DFT results

PET-OMat-S (machine-learned potential) run on ordered LaIr2Sb0.5As1.5 [P-4m2], neutral Ir-site vacancy (VIr) (site 2 of 3), 30-atom cell, from the pure elements finished: formation energy E_f = 0.32 eV
DFT-r2SCAN run on Cd2HgSeTe2 [I-4m2] finished: C44 = 20.32 GPa, VRH Poisson's ratio = 0.353, longitudinal sound speed in the polycrystalline material = 3.152 km/s, v_t (polycrystal) = 1.500 km/s, Debye temperature from elastic constants = 156.4 K
r2SCAN+SOC run on L10 AuCu [P4/mmm], Pt-on-Cu substitution (PtCu), 1 in 16 finished: mean density of states in a window of roughly ±0.4 eV centred on E_F = 0.292 states/eV per atom
rVV10 run on TaOI2 [C2/m], 2D sheet, 1 layer finished: ionisation energy = 5.14 eV
r2SCAN+rVV10 run on ordered PtS0.5Se1.5, Al-on-Pt substitution (AlPt) (next to 6 Se) in a sheet, 1 in 12 (remark: doubtful: it includes the strain energy of another functional's geometry) finished: substitution energy E_sub = -0.67 eV
M06-SX run on ZnN6 [P1], neutral Ag at an interstitial site (Ag_i), 28-atom cell finished: calculated largest E_g near the Fermi energy = 1.937 eV, calculated gap between the highest occupied and lowest unoccupied levels = 1.559 eV, total magnetic moment per cell = 1 Bohr magnetons, highest spin moment of any atom = 0.196 Bohr magnetons
DFT-PBEsol run on In2GaPSb2 [P3m1], (11-20) surface, 4.4 Å film finished: conduction band minimum below the vacuum level = 3.74 eV
N12 run on Ta4TiC5 [Immm] (remark: doubtful: it includes the strain energy of another functional's geometry) finished: formation enthalpy = -0.73 eV atom⁻¹
DFT-HSE06 run on NaAg3ZrSe4 [P-43m] finished: calculated largest E_g near the Fermi energy = 2.165 eV, calculated gap between the highest occupied and lowest unoccupied levels = 2.165 eV
DFT-r2SCAN run on TiRu4Al3 [I4/mmm] finished: mean density of states in a window of roughly ±0.4 eV centred on E_F = 0.651 states/eV per atom
DFT-PBEsol run on GeSb2Te4 [R-3m] finished: mean density of states in a window of roughly ±0.4 eV centred on E_F = 0.470 states/eV per atom
AM05 run on Mg4ScZn5 [P4/mmm], (110) surface, 6.9 Å film (remark: doubtful: the cells may differ in a second way, such as a distortion that only some of them made, so their differences needn't come from the stated change) finished: electron work function = 3.31 eV
rev-vdW-DF2 run on MgLaIrGe2 [I-4m2], (100) surface, 12.5 Å film finished: mean density of states in a window of roughly ±0.2 eV centred on E_F = 0.513 states/eV per atom
DFT-PBEsol run on BaTi2AlO6 [Cm], neutral Ti-site vacancy (VTi) (6-fold site), 30-atom cell (remark: doubtful: the cell, or its vacuum, may be too small for this result) finished: highest spin moment of any atom = 0.423 Bohr magnetons
r2SCAN+SOC run on Sc5Ru4Au [P4/mmm], (101) surface, 9.4 Å film finished: electron work function = 3.39 eV
r2SCAN+rVV10 run on ordered GeS0.375Se0.625 [P1], neutral Ge-site vacancy (VGe) (site 6 of 6), 32-atom cell finished: total magnetic moment per cell = 0.000 Bohr magnetons, highest spin moment of any atom = 0.000 Bohr magnetons